Within r2SCAN, hexagonal DyAuGe (P6$_{3}$mc) is found to have a Dy 5d PDOS at E$_{F}$ (states/eV/Dy atom) of 0.23, an Au 5d PDOS at E$_{F}$ (states/eV/Au atom) of 0.030, a Ge 4s PDOS at E$_{F}$ (states/eV/Ge atom) of 0.005 and a Ge 4p PDOS at E$_{F}$ (states/eV/Ge atom) of 0.048.

monoclinic Ti$_{4}$Mo$_{2}$C$_{3}$P$_{3}$ (C2/c) was studied in r2SCAN, where its Ti 3d PDOS at E$_{F}$ (states/eV/Ti atom) equals 0.54, its Mo 4d PDOS at E$_{F}$ (states/eV/Mo atom) equals 0.62, its C 2p PDOS at E$_{F}$ (states/eV/C atom) equals 0.066 and its P 3p PDOS at E$_{F}$ (states/eV/P atom) equals 0.085.

Within r2SCAN, tetragonal MgRh$_{4}$Zn$_{2}$Al (P4/mmm) is found to have a Rh 4d PDOS at E$_{F}$ (states/eV/Rh atom) of 0.51, a Zn 3d PDOS at E$_{F}$ (states/eV/Zn atom) of 0.019 and an Al 3p PDOS at E$_{F}$ (states/eV/Al atom) of 0.21.

Within r2SCAN, rhombohedral Mg$_{3}$Pd$_{4}$As (R-3m) is found to have a Pd 4d PDOS at E$_{F}$ (states/eV/Pd atom) of 0.18, an As 4s PDOS at E$_{F}$ (states/eV/As atom) of 0.066 and an As 4p PDOS at E$_{F}$ (states/eV/As atom) of 0.36.

Within r2SCAN, tetragonal BaAg$_{2}$SnGe (I4mm) is found to have a Ba 5d PDOS at E$_{F}$ (states/eV/Ba atom) of 0.37, an Ag 4d PDOS at E$_{F}$ (states/eV/Ag atom) of 0.070, a Sn 5s PDOS at E$_{F}$ (states/eV/Sn atom) of 0.038, a Sn 5p PDOS at E$_{F}$ (states/eV/Sn atom) of 0.57, a Ge 4s PDOS at E$_{F}$ (states/eV/Ge atom) of 0.042 and a Ge 4p PDOS at E$_{F}$ (states/eV/Ge atom) of 0.44.

Within r2SCAN, Y2Pd6B (Fm-3m) is found to have an Y 4d PDOS at E$_{F}$ (states/eV/Y atom) of 0.58, a Pd 4d PDOS at E$_{F}$ (states/eV/Pd atom) of 0.68 and a B 2p PDOS at E$_{F}$ (states/eV/B atom) of 1.95.

Within r2SCAN+rVV10, monoclinic AgPtTe$_{4}$ (C2/m) is found to have an Ag 4d PDOS at E$_{F}$ (states/eV/Ag atom) of 0.13, a Pt 5d PDOS at E$_{F}$ (states/eV/Pt atom) of 0.21, a Te 5s PDOS at E$_{F}$ (states/eV/Te atom) of 0.021 and a Te 5p PDOS at E$_{F}$ (states/eV/Te atom) of 0.51.

Within r2SCAN, cubic RhPdCuGa (F-43m) is found to have a Rh 4d PDOS at E$_{F}$ (states/eV/Rh atom) of 0.28, a Pd 4d PDOS at E$_{F}$ (states/eV/Pd atom) of 0.080, a Cu 3d PDOS at E$_{F}$ (states/eV/Cu atom) of 0.14, a Ga 4s PDOS at E$_{F}$ (states/eV/Ga atom) of 0.030 and a Ga 4p PDOS at E$_{F}$ (states/eV/Ga atom) of 0.14.

Within r2SCAN, rhombohedral NiPt$_{2}$In$_{4}$ (R-3m) is found to have a Ni 3d PDOS at E$_{F}$ (states/eV/Ni atom) of 0.69, a Pt 5d PDOS at E$_{F}$ (states/eV/Pt atom) of 0.28, an In 5s PDOS at E$_{F}$ (states/eV/In atom) of 0.097 and an In 5p PDOS at E$_{F}$ (states/eV/In atom) of 0.44.

CuGa8 (I4/mmm) was studied in r2SCAN, where its Cu 3d PDOS at E$_{F}$ (states/eV/Cu atom) equals 0.083, its Ga 4s PDOS at E$_{F}$ (states/eV/Ga atom) equals 0.11 and its Ga 4p PDOS at E$_{F}$ (states/eV/Ga atom) equals 0.20.

Within r2SCAN, La4In (I4/m) is found to have a La 5d PDOS at E$_{F}$ (states/eV/La atom) of 1.08, a La 4f PDOS at E$_{F}$ (states/eV/La atom) of 0.13, an In 5s PDOS at E$_{F}$ (states/eV/In atom) of 0.023 and an In 5p PDOS at E$_{F}$ (states/eV/In atom) of 0.30.

Within r2SCAN, cubic ScRh$_{2}$Bi (Fm-3m) is found to have a Sc 3d PDOS at E$_{F}$ (states/eV/Sc atom) of 0.44, a Rh 4d PDOS at E$_{F}$ (states/eV/Rh atom) of 1.72, a Bi 6s PDOS at E$_{F}$ (states/eV/Bi atom) of 0.14 and a Bi 6p PDOS at E$_{F}$ (states/eV/Bi atom) of 0.69.